1. CCHCHCHCC/Cu(111): r2SCAN+rVV10//rev-vdW-DF2 (remark: the same calculation in rev-vdW-DF2 missed its lab check) energy of formation from CH₄(g) and H₂(g) 10.08 eV
2. Ta(HI)(NH) adsorbed on N-terminated ε-TaN(10-11): rev-vdW-DF2 (remark: this method missed its lab check) formation energy relative to Ta(s), HI(g), NH₃(g) and H₂(g) -1.45 eV
3. Cl dopant at the O site of amorphous In-Ga-O with cation ratio In:Ga = 1:2, at an O site originally bonded to Ga at 1.79 Å, Ga at 1.83 Å, Fermi level at the conduction band minimum, against ½Cl2 and ½O2: HSE06 (relaxed in HSE06) (remark: a learned potential made the glass; not checked against measurements; one site in one model) E_f (q = +1) 2.75 eV, E_f (q = -1) 2.98 eV
4. oxygen interstitial near the heterointerface of an amorphous HfO₂ film on amorphous In₃GaZn₂O₈, 1.8 Å into the amorphous In3GaZn2O8 from interface 1, bonded to 1 Hf + 1 In + 1 O at charge +2, bonded to 2 Hf + 1 Zn at charge -2, Fermi level at the VBM of amorphous In3GaZn2O8, against O2 molecules: r²SCAN (remark: one site in one model; its depth differs with its charge; not checked against measurements) E_f (q = +1) 1.16 eV, E_f (q = -1) 1.49 eV, E_f (q = -2) 1.93 eV
5. cyclo-CH(O)CH₂CH₂CHCHCH adsorbed on Ru(101̄5): optB88-vdW//rev-vdW-DF2 (remark: the same calculation in rev-vdW-DF2 missed its lab check) reaction energy to form it from the gases H₂O, CH₄ and H₂ 4.00 eV
6. Ti(CH3CH(CH3)O)3(CH3C(CH3)O) adsorbed on N/Ti-terminated TiN(100): optB88-vdW//rev-vdW-DF2 (remark: the same calculation in rev-vdW-DF2 missed its lab check) formation energy relative to Ti(s), CH₄(g), H₂O(g) and H₂(g) 0.53 eV
7. one N atom replacing one O atom in amorphous In-Ga-Zn oxide (In:Ga:Zn atomic ratio 1:1:4), mean across sites, E_F at CBM, reservoirs ½N₂ and ½O₂: r²SCAN (remark: a learned potential made the glass; not checked against measurements, and a related check on crystals missed; a single hole may be bound too weakly) E_f (q = 0) 4.50 eV
8. CH₂N/Al₃Ti(110) (Al-terminated): optB88-vdW//rev-vdW-DF2 (remark: the same calculation in rev-vdW-DF2 missed its lab check) reaction energy to form it from the gases CH₄, NH₃ and H₂ 0.44 eV
9. Ti(CH3C(CH2)CH3)Br3 adsorbed on Al-terminated γ-TiAl(110): RPBE//rev-vdW-DF2 (remark: the same calculation in rev-vdW-DF2 missed its lab check; some starts fell apart, so it may be short-lived) formation energy relative to Ti(s), HBr(g), CH₄(g) and H₂(g) -0.31 eV
10. Mo(N(CH3)2) adsorbed on Si-terminated tetragonal MoSi2(112): RPBE//rev-vdW-DF2 (remark: the same calculation in rev-vdW-DF2 missed its lab check) formation energy relative to Mo(s), CH₄(g), NH₃(g) and H₂(g) 1.87 eV
11. atomic H adsorbed on Al/Ni-terminated NiAl(110) precovered with 4.3 CN per nm², slab cell with a surface area of 0.94 nm²: rev-vdW-DF2 (remark: this method missed its lab check on clean surfaces; the search may have missed a lower arrangement of the layer) formation energy relative to H₂(g) -0.24 eV, change in adsorption energy relative to the clean surface (positive = weaker binding) 0.06 eV
12. SiClI2 adsorbed on Si-terminated TaSi2(10-12): rev-vdW-DF2 (remark: this method missed its lab check) formation energy relative to HCl(g), SiH₄(g), HI(g) and H₂(g) -3.52 eV
13. NbBr2 adsorbed on Si-terminated NbSi2(10-12): rev-vdW-DF2 (remark: this method missed its lab check; the surface itself rearranges) E_f [reference phases: Nb(s), HBr(g), H₂(g)] -3.57 eV
14. substitutional N at the O site in low-density amorphous InGaZnO₄ (ρ = 5.24 g/cm³), O site with d(O–Ga) = 1.82 Å and d(O–In) = 2.15, 2.19 Å in the defect-free cell, ε_F at CBM, μ = ½E(N₂) and ½E(O₂): HSE06 (remark: a learned potential made the glass; not checked against measurements, and a related check on crystals missed; one site in one model) E_f (q = +1) 6.21 eV, E_f (q = -1) 4.39 eV
15. holes self-trapped as a peroxide in the +2 charge state in amorphous indium gallium oxide (In:Ga atomic ratio 3:1), in a few-Å radius around an O site at the VB edge (original nearest neighbors Ga 1.82 Å, In 2.06 Å, In 2.10 Å), E_F at the CB edge, perfect film as reference: DD-PBE0 (remark: a learned potential made the glass; not checked against measurements, and a related check on crystals missed; one site in one model) E_f (q = +2) 2.59 eV
16. adsorbed SiHF₂ on the Ru/Si-terminated (110) surface of CsCl-type RuSi: r2SCAN+rVV10//rev-vdW-DF2 (remark: the same calculation in rev-vdW-DF2 missed its lab check) reaction energy to form it from the gases HF, SiH₄ and H₂ -4.11 eV
17. F on O's site in amorphous Ga2O3, at an O site originally bonded to Ga at 1.85 Å, Ga at 1.85 Å, Ga at 1.96 Å, Fermi level at the conduction band minimum, against ½F2 and ½O2: HSE06 (remark: a learned potential made the glass; not checked against measurements; one site in one model) E_f (q = +1) -0.34 eV
18. Al(C₂H₅)(ads) on Al₃Sc(111) with Al/Sc termination: rev-vdW-DF2 (remark: this method missed its lab check) E_f [reference phases: Al(s), CH₄(g), H₂(g)] 0.79 eV
19. one N atom replacing one O atom in amorphous In-Ga-Zn oxide (In:Ga:Zn atomic ratio 3:1:1), former O site (4 × In, originally 2.12, 2.24, 2.34, 2.37 Å), E_F at CB edge, vs. 1/2 N₂ and 1/2 O₂: DD-PBE0 (remark: a learned potential made the glass; not checked against measurements, and a related check on crystals missed; one site in one model; includes a lasting rearrangement of the glass) E_f (q = +1) 5.15 eV
20. SiClCH2CHCH2 adsorbed on Si-terminated MnP-type RhSi(011) (axes b < a < c): optB88-vdW//rev-vdW-DF2 (remark: the same calculation in rev-vdW-DF2 missed its lab check) formation energy relative to CH₄(g), SiH₄(g), HCl(g) and H₂(g) 0.38 eV
21. CH₃CH(CH₂)NC(CH₃)NCH(CH₃)CH₃(ads) on CoSi(100) with Co/Si termination: r2SCAN+rVV10//rev-vdW-DF2 (remark: the same calculation in rev-vdW-DF2 missed its lab check; the slab's lower magnetic state isn't used) reaction energy to form it from the gases CH₄, NH₃ and H₂ 5.66 eV
22. ZrCl adsorbed on Si-terminated ZrSi2(021) (axes c < a < b): RPBE//rev-vdW-DF2 (remark: the same calculation in rev-vdW-DF2 missed its lab check) E_f [reference phases: Zr(s), HCl(g), H₂(g)] -2.56 eV
23. cyclo-CCH(O)CHCH₂CHCH adsorbed on Ir(211): r2SCAN+rVV10//rev-vdW-DF2 (remark: the same calculation in rev-vdW-DF2 missed its lab check) reaction energy to form it from the gases H₂O, CH₄ and H₂ 5.74 eV
24. CHCHC(O)CHCC adsorbed on Rh(211): RPBE//rev-vdW-DF2 (remark: the same calculation in rev-vdW-DF2 missed its lab check) reaction energy to form it from the gases CH₄, H₂O and H₂ 8.99 eV